F-terminated rutile TiO<sub>2</sub>(110) (terminal F: 5.2 nm⁻², bridging F: 5.2 nm⁻²), surface Ti atom (bonded to F and 5 O; 1.8 Å below the surface's top heavy atom; one of 6 alike) by HSE06 ΔSCF on r2SCAN+rVV10 geometries (remark: its lab check passed, but had no case like this; one of several forms of this termination; the surface is metastable, as it has a lower form; its calibration, in a metal, may not carry over; less sure for a transition metal in a compound) → Ti 2p3/2 ionization potential (IP, relative to vacuum, aligned to one experimental line) 465.82 eV
gas-phase dissociative ionization e⁻ + 4-MeOC6H4NH2 → C7H8NO⁺ (SMILES COc1ccc([NH])cc1) + H + 2 e⁻, parent molecule: 4-methoxyaniline by ωB97M-V//ωB97X-D3(BJ) → 0 K thermochemical limit for the reaction 10.75 eV